InTe2 (space group P63/mmc) by rVV10 -> crystal density 6.338 g cm⁻³, average nearest-neighbor distance 3.076 Å, a-axis lattice constant 4.232 Å, cell parameter along the c axis 12.50 Å, minimum pair distance r_min around In sites 3.076 Å
cobalt carbodiimide (space group P63/mmc) by PBEsol -> crystal density 4.814 g cm⁻³, average nearest-neighbor distance 1.430 Å, a-axis lattice constant 2.933 Å, cell parameter along the c axis 9.162 Å, average Co-site bond length (6 nearest neighbors) 1.992 Å